Calculated properties

formula; case; functional; remark; result
La on Hf's site in a stack of monoclinic HfO2(010) between TiN(001) electrodes with 3.7 more O per nm²; 10.8 Å from the electrode's outer plane at interface 2, in the monoclinic HfO2, at a site bonded to 7 O, 9.4×10¹³ per cm²; LAK; "one site in one model; not checked against measurements"; defect formation energy at the Fermi energy of the electrode relative to double-hcp lanthanum and hcp hafnium 2.00 eV
interstitial O in a Ti₃AlC(001)/a-HfO₂/Ti₃AlC(001) stack; d = 1.2 Å from the electrode's outermost plane, interface 1, 7.2×10¹³ cm^-2; r²SCAN; "one site in one model; not checked against measurements"; formation energy with EF at the electrode Fermi level, relative to O₂ molecules -4.92 eV
substitutional Cl_O in a TiN(111)/o-Hf₀.₅Zr₀.₅O₂/TiN(111) stack; interface #1, 1.6 Å from the electrode's outermost atomic layer, first shell of 3 Ti and 1 Zr, 6.3×10¹³/cm²; PBEsol; "one site in one model; the defect moves or rebonds away from this site; not checked against measurements"; defect formation energy at the electrode Fermi level, referenced to Cl₂ and O₂ molecules 3.26 eV
interstitial H in the stack W(110)/amorphous Al₂O₃/W(110), with 6.2 additional O/nm²; z = 8.6 Å from the electrode's outer plane, interface 1, within a-Al₂O₃, 8.8×10¹³ cm⁻²; LAK; "one site in one model; a lone defect's would differ; only one void was searched; not checked against measurements"; formation energy with EF at the electrode Fermi level, relative to H₂ molecules -0.76 eV
vacant O site in a stack of non-crystalline Al₂O₃ between TiN(001) contacts with 5.2×10¹⁴ more O atoms per cm²; in amorphous Al₂O₃, 3.8 Å from the outermost electrode layer at interface 2, site with 3 Al nearest neighbours, areal density 8.6×10¹³ cm⁻²; HSE06; "one site in one model; includes a wider rearrangement of the stack; not checked against measurements"; "formation energy with EF at the electrode Fermi level, relative to O₂ molecules 4.61 eV; E_scav(O), this site → interstitial in the electrode interior (negative = exothermic) 6.35 eV; scavenging energy for moving this site's O into an existing N vacancy in the electrode (negative = favourable) 0.15 eV"
interstitial B in the stack Mo(110)/amorphous Al₂O₃/Mo(110), with 6.2 additional O/nm²; d = 1.2 Å from the electrode's outermost plane, interface 1, 8.9×10¹³ cm^-2; PBEsol; "one site in one model; not checked against measurements"; formation energy at the electrode's Fermi level (against α-rhombohedral B) -0.39 eV
chlorine on oxygen's site in a stack of monoclinic HfO₂(010) sandwiched between W(110) electrodes; interface #1, 1.9 Å from the electrode's outermost atomic layer, first shell of 1 Hf and 2 W, 9.4×10¹³/cm²; r²SCAN; "one site in one model; includes another atom's leaving its site; not checked against measurements"; defect formation energy at the electrode Fermi level, referenced to Cl₂ and O₂ molecules 2.49 eV
interstitial O in a stack of amorphous SiO2 between Ru(0001) electrodes with 1.1 more O per nm²; 1.2 Å from the electrode's outer plane at interface 1, 10.5×10¹³ per cm²; HSE06; "one site in one model; only metastable here; run without spin; only one void was searched; not checked against measurements"; formation energy with EF at the electrode Fermi level, relative to O₂ molecules -2.48 eV
O interstitial in a TiN(001)-electroded amorphous Ta₂O₅ stack with 5.2 extra O atoms per nm² of area; d = 1.8 Å from the electrode's outermost plane, interface 2, 8.6×10¹³ cm^-2; PBEsol; "one site in one model; includes another atom's leaving its site; not checked against measurements"; formation energy with EF at the electrode Fermi level, relative to O₂ molecules -2.28 eV
C on O's site in a stack of monoclinic ZrO2(010) between TiN(001) electrodes with 5.5 more O per nm²; 10.0 Å from the electrode's outer plane at interface 1, in the monoclinic ZrO2, at a site bonded to 3 Zr, 9.2×10¹³ per cm²; LAK; "one site in one model; a lone defect's would differ; not checked against measurements"; formation energy E_form at the metal electrode's Fermi level (chemical potentials from graphite and the O₂ molecule) 9.05 eV
Si substituting for Hf in a stack of monoclinic HfO₂(010) sandwiched between Mo(110) electrodes with 5.6 extra O atoms/nm²; in m-HfO₂, 3.1 Å from the outermost atomic plane of the electrode at interface 1, coordinated by 7 O, 9.4×10¹³ cm⁻²; r²SCAN; "one site in one model; includes another atom's leaving its site; not checked against measurements"; defect formation energy (DFE) at the electrode EF for Si and Hf(hcp) reservoirs 3.67 eV
oxygen vacancy in Pt(111)/a-HfO₂/Pt(111) stack; interface #2, 2.1 Å from the electrode's outermost atomic layer, first shell of 2 Hf and 1 Pt, 9.9×10¹³/cm²; LAK; "one site in one model; run without spin; not checked against measurements"; "formation energy with EF at the electrode Fermi level, relative to O₂ molecules 1.61 eV; E_scav(O), this site → interstitial in the electrode interior (negative = exothermic) 2.58 eV; energy change on moving this site's O atom to the closer interface (negative if energetically favorable) 0.15 eV"
O interstitial in a TaN(001)-electroded amorphous HfO₂ stack with 4.8 extra O atoms per nm² of area; embedded 3.2 Å in the electrode at interface 1, 8.0×10¹³ cm⁻²; PBEsol; "one site in one model; includes a wider rearrangement of the stack; not checked against measurements"; formation energy with EF at the electrode Fermi level, relative to O₂ molecules -1.54 eV
H interstitial in an Ru(0001)/amorphous HfO₂/Ru(0001) stack; z = 7.5 Å from the electrode's outer plane, interface 1, within a-HfO₂, 10.5×10¹³ cm⁻²; LAK; "one site in one model; includes a wider rearrangement of the stack; far spins add noise; only one void was searched; not checked against measurements"; formation energy with EF at the electrode Fermi level, relative to H₂ molecules -0.74 eV
interstitial F in the stack Mo(110)/amorphous SiO₂/Mo(110), with 1.8 additional O/nm²; d = 1.7 Å from the electrode's outermost plane, interface 1, 8.9×10¹³ cm^-2; r²SCAN; "one site in one model; includes a wider rearrangement of the stack; not checked against measurements"; formation energy with EF at the electrode Fermi level, relative to F₂ molecules -4.32 eV
interstitial F in a stack of orthorhombic Hf0.5Zr0.5O2 between W(001) electrodes with 6.0 more O per nm²; 2.5 Å from the electrode's outer plane at interface 1, 7.5×10¹³ per cm²; PBEsol; "one site in one model; the defect moves or rebonds away from this site; includes a wider rearrangement of the stack; not checked against measurements"; formation energy with EF at the electrode Fermi level, relative to F₂ molecules -4.92 eV